Computed values

| crystal | space group | system | method | result |
|---|---|---|---|---|
| Ta2NbWSe8 | Pmm2 | Bi substituting for Se (next to 1 Ta and 2 W), 1 in 16 | r2SCAN-L | density of states within about 0.4 eV of the Fermi energy 0.576 states/eV per atom |
| orthorhombic GeRhSc | #62 | - | r2SCAN meta-GGA | formation energy from the elements -1.07 eV/atom |
| Zr2Pd9Zn | P4/mmm | Fe substituting for Pd (site 4 of 4), 1 in 36 | r2SCAN meta-GGA | density of states within about 0.4 eV of the Fermi energy 0.365 states/eV per atom; spin polarization ratio near the Fermi energy -9.13 %; net μ_spin per cell 4.054 μ_B; maximum local spin moment 3.335 μ_B |
| chalcopyrite CdP₂Sn | - | Hg-on-Cd substitution, sublattice concentration 1/8 | r2SCAN meta-GGA | ΔE_sub 0.67 eV |